Calculated properties

BaSrNH (Cm), ε_biax = +2% in the (010) plane, all other strains zero | r2SCAN | mean distance to the nearest neighbour: 2.669 Å | shortest distance from N to its first shell of neighbours: 2.585 Å | longest distance from N to its first shell of neighbours: 2.826 Å
Ga₅P₂AsSb₂ (I-4m2), under biaxial strain of -2% in the (001) plane | PET-MAD-S 1.6 (machine-learned potential) | energy relative to the unstrained cell: 6.410 meV/atom | mean in-plane stress, positive in tension: -2.177 GPa
K₂MgI₄ (Cmmm) | PET-OMAD-S+D3(BJ) (machine-learned potential) | volume: 41.5 Å³/atom
Ag₂ZnSnS₃Te (Cm), +3% [100]/[010] shear strain | HSE06 | mean distance to the nearest neighbour: 2.461 Å | shortest distance from Ag to its first shell of neighbours: 2.546 Å | longest distance from Ag to its first shell of neighbours: 2.792 Å